Calculated properties

* In2Ni in P-3m1: DFT-PBEsol average volume per atom 18.8 Å³ per atom
* CoSiTi in P-62m, +1% biaxial strain in the (0001) plane: DFT-r2SCAN average volume per atom 12.8 Å³ per atom